Calculated properties

DFT-LDA gives HfZr3N4 in Cmmm a density of states within about 0.2 eV of the Fermi level of 0.342 states/eV per atom.
DFT-LDA gives N3TaW2 in P-6m2, no. 187 a density of states within about 0.2 eV of the Fermi level of 0.405 states/eV per atom.
WC gives AlCu2Zr in Fm-3m, no. 225 (with the lattice vectors of ZrCu2Cd) a density of states within about 0.2 eV of the Fermi level of 0.334 states/eV per atom and a mean Fermi velocity of 6.887 10⁵ m/s.
rev-vdW-DF2 predicts that ordered In0.75Ga0.25Se in Cmmm, no. 65 (+3% [001] uniaxial strain, lateral dimensions fixed) has a density of states within about 0.2 eV of the Fermi level of 0.377 states/eV per atom.
GGA-PBE gives a two-dimensional crystal of HfNbSe4 a density of states within about 0.2 eV of the Fermi level of 0.412 states/eV per atom.
revTPSS predicts that Au3Ga3Sn2 in Pmm2, no. 25 has a density of states within about 0.2 eV of the Fermi level of 0.472 states/eV per atom.
DFT-LDA predicts that HfSi4Ti2W in Pm, no. 6 (+1.5% biaxial strain parallel to (001)) has a density of states within about 0.2 eV of the Fermi level of 0.582 states/eV per atom.
GGA-PBE gives CoCu3Ni2 in Pmmm, no. 47 (-3% strain applied along the [010] axis) a density of states within about 0.2 eV of the Fermi level of 0.804 states/eV per atom, a spin polarisation near the Fermi level of -57.63 %, a largest spin moment on one atom of 1.735 μB, an energy relative to the unstrained cell of 3.242 meV/atom and a uniaxial stress, positive in tension of -2.884 GPa.